Computed values

The v_O–Zr_Si pair in alpha-quartz SiO₂ (space group #154) (net spin 0 μB at charge 0 and 1 μB at charge -1) was studied in HSE06 (remark: such values missed their lab check), where its relaxation energy (charge 0, from the geometry of charge -1) equals 1.07 eV, its Huang Rhys factor (charge 0, from the geometry of charge -1) equals 24, its effective phonon energy (charge 0, along the 0/-1 configuration coordinate) equals 35 meV, its relaxation energy (charge -1, from the geometry of charge 0) equals 1.04 eV, its Huang Rhys factor (charge -1, from the geometry of charge 0) equals 23 and its effective phonon energy (charge -1, along the 0/-1 configuration coordinate) equals 35 meV.

The Cᵢ defect in monoclinic ZrO₂ (net spin 1 μB at charge -1 and 0 μB at charge -2, in a metastable form at charge -2) was studied in HSE06 (remark: one charge is never the lowest (negative U); such values missed their lab check), where its relaxation energy (charge -1, from the geometry of charge -2) equals 1.18 eV, its Huang Rhys factor (charge -1, from the geometry of charge -2) equals 26, its effective phonon energy (charge -1, along the -1/-2 configuration coordinate) equals 40 meV, its relaxation energy (charge -2, from the geometry of charge -1) equals 1.16 eV, its Huang Rhys factor (charge -2, from the geometry of charge -1) equals 24 and its effective phonon energy (charge -2, along the -1/-2 configuration coordinate) equals 42 meV.

The C_O defect in α-Al₂O₃ (space group #167) (net spin 0 μB at charge +2 and 1 μB at charge +1) was studied in DD-r2SCAN (remark: it has rearranged away from the named sites; a lower electronic state was found; one charge is never the lowest (negative U); such values missed their lab check), where its relaxation energy (charge +2, from the geometry of charge +1) equals 2.37 eV, its Huang Rhys factor (charge +2, from the geometry of charge +1) equals 32, its effective phonon energy (charge +2, along the +2/+1 configuration coordinate) equals 69 meV, its relaxation energy (charge +1, from the geometry of charge +2) equals 4.79 eV, its Huang Rhys factor (charge +1, from the geometry of charge +2) equals 83 and its effective phonon energy (charge +1, along the +2/+1 configuration coordinate) equals 55 meV.

The Hᵢ–Fᵢ pair in wurtzite GaN (net spin 0 μB at charge +2 and 1 μB at charge +1) was studied in HSE06 (remark: the same atoms are lower as another defect; it has rearranged away from the named sites; from an extrapolated curve; such values missed their lab check), where its relaxation energy (charge +2, from the geometry of charge +1) equals 2.73 eV and its relaxation energy (charge +1, from the geometry of charge +2) equals 4.18 eV.